DFT results

## tin silicide (Sn2Si3) (R3m), at the lattice parameters of Ge2Si3
DFT (PBE) results
computed band gap: 0.00 eV

## NaHS (P21/m)
DFT-LDA results
computed band gap: 3.19 eV